Calculated properties

DFT-PBEsol predicts that a Pt_{Sn} center in SnNiF6 (R-3, no. 148) (1 in 4) has a calculated largest energy gap near the Fermi level of 0.992 eV and a calculated gap between the highest occupied and lowest unoccupied levels of 0.992 eV.
DFT-PBEsol gives NiPt2Ir2 (C2/m, no. 12) an avg. distance from Ir to its 12 NNs of 2.705 Å and an avg. distance from Pt to its 12 NNs of 2.713 Å.
DFT-r2SCAN predicts that the (11-20) surface of Rh3Co4 (R-3m) (3.9 Å film) has a surface energy γ of 2.37 J m⁻².
DFT-PBEsol predicts that a (10-10)-oriented surface of Nb3CN2 (P-62m, no. 189) (17.8 Å film) has a work function of 3.96 eV.
DFT-HSE06 gives Sn5Se5S (C2/m) a calculated bandgap of 0.00 eV.
PET-MAD-S 1.6 (machine-learned potential) gives Be3ZnTeS3 (R3m) a formation enthalpy of -0.93 eV atom⁻¹.
B1WC predicts that ordered AgTe0.5SSe0.5 (Cc, no. 9) has a calculated largest energy gap near the Fermi level of 2.186 eV and a calculated gap between the highest occupied and lowest unoccupied levels of 2.186 eV.
DFT-PBEsol predicts that Pd substituting for Cu (site 6 of 6) in Cu11Sb3 (Pm) (1 in 22) (remark: doubtful) has a substitution energy E_sub of -0.71 eV.